Calculated properties

ωB97X-D3(BJ) gives the gas-phase ligand exchange Ta(CH3)3Cl2 + SiH2Cl2 → Ta(CH3)2Cl3 + SiH2ClCH3 a Ta-Cl distance (new bond, first product) of 2.32 Å, a Mayer bond order (MBO) of the newly formed Ta–Cl bond in the first product of 1.13, a net atomic charge of Ta in the first product by Hirshfeld partitioning of 0.65 e, a Si-C distance (new bond, second product) of 1.86 Å, a Mayer bond index for the Si-C bond formed in the second product of 1.13 and a Hirshfeld charge of the silicon atom in the second product of 0.35 e.

ωB97X-D3(BJ) gives an intermediate in the formation of Ta(NH2NH)Cl4 and HCl from TaCl5 and N2H4 by vapor-phase protonolysis (singlet, of the bonds that change in the reaction only the original H-N and the new Ta-N are present) a scissile Ta–Cl bond distance of 4.31 Å, a Mayer bond index of the Ta-Cl bond that the reaction cleaves of 0.04, a scissile H–N bond distance of 1.08 Å, a Mayer bond index of the H-N bond that the reaction cleaves of 0.78, a d(Ta–N) for the bond formed by the reaction of 2.17 Å and a Ta-N MBO (bond formed on reaction) of 1.19.

ωB97X-D3(BJ) gives the insertion reaction Ta(CH3)3Cl2 + SiH2 → Ta(SiH2Cl)(CH3)3Cl in the gas phase (remark: the bond is only partly broken in the product) a tantalum–chlorine distance across the broken bond in the product of 2.76 Å, a residual Ta···Cl Mayer bond order in the product after cleavage of that bond of 0.35, a r_Ta–Si (new bond, product geometry) of 2.53 Å, a Ta–Si Mayer bond order in the product (new bond) of 0.94, a r_Si–Cl (new bond, product geometry) of 2.14 Å and a Si–Cl Mayer bond order in the product (new bond) of 0.88.